{"compound": "spinel Rh₂MgO₄", "system": "compare: mixture", "method": "PBEsol against the same mixture", "PBEsol energy relative to the mixture of competing phases [meV/atom]": 19}
{"compound": "Pt₅Si₂ (platinum silicide)", "space_group": "I4/mcm", "system": "compare: mixture", "method": "PBEsol against the same mixture", "PBEsol energy relative to the mixture of competing phases [meV/atom]": 29}
{"compound": "Ca-Ni-Ga compound CaNi₄Ga₂", "space_group": "P4₂/mnm", "system": "compare: mixture", "method": "PBEsol against the same mixture", "PBEsol energy relative to the mixture of competing phases [meV/atom]": 47}
{"compound": "Sr₃PO₄N", "space_group": "Fmm2", "system": "compare: mixture", "method": "PBEsol against the same mixture", "PBEsol energy relative to the mixture of competing phases [meV/atom]": 25}
{"compound": "Ti₃Ta₂Ga₂C₄ (titanium tantalum gallium carbide)", "space_group": "R3̄m", "system": "compare: mixture", "method": "PBEsol against the same mixture", "PBEsol energy relative to the mixture of competing phases [meV/atom]": 21}
{"compound": "Ba₃Nb₈O₁₃ (barium niobium oxide)", "space_group": "I4/mmm", "system": "compare: mixture", "method": "PBEsol against the same mixture", "PBEsol energy relative to the mixture of competing phases [meV/atom]": 35}
{"compound": "Re₃As₇ (rhenium arsenide)", "space_group": "Im3̄m", "system": "compare: mixture", "method": "PBEsol against the same mixture", "PBEsol energy relative to the mixture of competing phases [meV/atom]": -42}
{"compound": "CsBaInTe3", "space_group": "Cmcm", "system": "compare: mixture", "method": "PBEsol against the same mixture", "PBEsol energy relative to the mixture of competing phases [meV/atom]": 35}